Calculated properties

Formula & System & Functional & Remark & Isotropic ¹⁷⁷Hf hyperfine coupling a [MHz] & Axial ¹⁷⁷Hf hyperfine coupling b (A∥ = a + 2b) [MHz] \\
\hline
monoclinic hafnia & Ba-W pair (Ba$_{Hf}$–W$_{Hf}$), charge +1, spin 1/2, about C1 symmetry, nucleus: Hf with 7 O at 1.97 to 2.62 Å, 2.25 Å from the atom with the most spin & r2SCAN on HSE06 geometries & a lower, rearranged state exists; the isotropic part lacks core polarization & -21.7 & 0.48 \\